DFT results

[PBE] ordered Cd₀.₇₅Hg₀.₂₅S₀.₅Se₀.₅ (Pm), substitutional Ga on the Hg site, 1 in 4 (remark: doubtful): energy of substitution = -0.54 eV
[optB86b-vdW] TaMoS₄ (P-6m2), neutral Mo on the Ta site, 24-atom cell: density of states N(E) averaged over approximately E_F ± 0.4 eV = 0.283 states/eV per atom
[PBEsol] SnSi₂Ge₃ (Imm2), (010) slab, 6.1 Å film, hydrogen-capped: surface formation energy with respect to the bulk and H₂ molecules = 0.247 J m-2
[PBE+D3] Li₃GaAl₂O₆ (C2/m), neutral O vacancy (next to 1 Al, 2 Ga and 3 Li), 36-atom cell, from the pure elements (remark: doubtful: it includes the strain energy of another functional's geometry): defect formation energy = 5.42 eV